{"compound": "intermetallic Hf2Ti2In", "space_group": "Pmmm", "system": "ε_biax = +2% in the (001) plane", "method": "r²SCAN", "maximum first-shell bond length around hafnium [angstrom]": 3.271, "(001) out-of-plane strain [%]": -1.846}
{"compound": "nickel silicide (Ni3Si)", "space_group": "Fm-3m", "system": "in the unit cell of Mn3Si", "method": "HSE", "calculated bandgap [eV]": 0.00, "expt.": "unstrained Ni3Si (Pm-3m): band gap 0 eV (metallic, no gap)"}
{"compound": "copper cobalt lead selenide (Cu2CoPbSe4)", "space_group": "I-42m", "method": "revTPSS", "magnetic moment per atom [μ_B/atom]": 0.30}
{"compound": "VCu3", "space_group": "P63/mmc", "method": "r²SCAN", "remark": "not the ground state", "ΔEf [eV atom⁻¹]": 0.16}
{"compound": "yttrium scandium antimonide (Y5Sc3Sb8)", "space_group": "R-3m", "method": "MACE-MPA-0 (machine-learned potential)", "ΔEf [eV atom⁻¹]": -1.07}
{"compound": "Co1 Cu3 Nb4 Ta4 Ti4", "space_group": "P-43m", "method": "MACE-MPA-0 (machine-learned potential)", "bulk modulus K [GPa]": 156}
{"compound": "intermetallic NbRuCoAl", "space_group": "F-43m", "method": "WC", "magnetic moment per atom [μ_B/atom]": 0.24}
{"compound": "BaIrSiO6", "space_group": "P312", "system": "+4.5% shear strain between [0001] and [11-20]", "method": "rev-vdW-DF2", "density of electronic states g(E) within roughly 0.2 eV on either side of the Fermi level [states/eV per atom]": 0.649, "degree of spin polarisation around EF [%]": 27.41, "max. atomic spin moment ms [μ_B]": 0.786}
{"compound": "intermetallic ScIr2Co", "space_group": "P4/mmm", "method": "PBEsol+DMFT", "highest long-lived on-site d-electron moment in the paramagnetic (PM) phase [μ_B]": 0.536, "maximum instantaneous local moment of a d shell [μ_B]": 1.554, "effective mass enhancement": 1.402}
{"compound": "TaO", "space_group": "I-4m2", "method": "HISS", "calculated bandgap [eV]": 0.00}
{"compound": "indium gallium arsenide (In6GaAs7)", "space_group": "R3", "method": "DFT-LDA", "calculated bandgap [eV]": 0.00}
{"compound": "wurtzite InAs", "space_group": "P63mc", "method": "r²SCAN", "bulk modulus K [GPa]": 58, "expt.": "InAs (zincblende, F-43m): bulk modulus 60 GPa"}
{"compound": "Cs4Sn2Cl4IBr3", "space_group": "Amm2", "method": "GGA-PBEsol", "remark": "doubtful: the k-mesh, or the interpolation on it, may be too coarse", "energy at which optical absorption first reaches 10 per micrometre [eV]": 1.665, "R(589 nm) [%]": 8.732, "RI at 589 nm": 1.701, "extinction coefficient at 589 nm": 0.399}
{"compound": "Hf5Bi4", "space_group": "I4/m", "system": "+1.6% biaxial strain in the (001) plane", "method": "GGA-PBEsol", "density of electronic states g(E) within roughly 0.2 eV on either side of the Fermi level [states/eV per atom]": 0.945, "mean in-plane stress (negative in compression) [GPa]": 1.633}
{"compound": "Br1 I2 Nb1 O1", "space_group": "C2/m", "method": "MACE-MPA-0+D3(BJ) (machine-learned potential)", "volume [Å3/atom]": 29.6}
{"compound": "intermetallic HfAu2", "space_group": "I4/mmm", "system": "external pressure of 9 GPa", "method": "r²SCAN", "lowest optical-branch frequency at the BZ center (negative for an imaginary mode) [cm-1]": 108.8}
{"compound": "C4 Cr4 N1 W1", "space_group": "R-3m", "method": "GGA-PBEsol", "ΔEf [eV atom⁻¹]": 0.01}
{"compound": "As1 Sb1 Sr2 Zn1", "space_group": "Cmc21", "method": "GGA-PBEsol", "volume [Å3/atom]": 29.2}
{"compound": "Zr4TiMg5", "space_group": "P4/mmm", "method": "SevenNet-0 (machine-learned potential)", "stiffness matrix element C11 [GPa]": 77.91, "stiffness matrix element C12 [GPa]": 80.83, "stiffness matrix element C13 [GPa]": 73.55, "stiffness matrix element C33 [GPa]": 74.14, "stiffness matrix element C44 [GPa]": 36.03}
{"compound": "Hf1 Mo2 Se4 Te2", "space_group": "Cm", "method": "HSE", "remark": "doubtful: it includes the strain energy of another functional's geometry", "ΔEf [eV atom⁻¹]": -0.70}
{"compound": "NaCu2InTiSe4", "space_group": "P-42m", "method": "r²SCAN", "remark": "doubtful", "mh* (harmonic average over directions) [m0]": 0.832}
{"compound": "Bi5 La6 Sb1", "space_group": "C2/m", "system": "-1.5% [100] uniaxial strain", "method": "GGA-PBEsol", "volume [Å3/atom]": 34.7}
{"compound": "O4 Pb2 Si1", "space_group": "Pnma", "method": "SCAN", "mh* (harmonic average over directions) [m0]": 1.569}
{"compound": "Co1 Ge1 Pt1 Si1", "space_group": "P4mm", "system": "in the unit cell of PtTiGeSi", "method": "r²SCAN+SOC", "max. atomic spin moment ms [μ_B]": 1.046, "largest orbital moment magnitude on any atom [μ_B]": 0.051}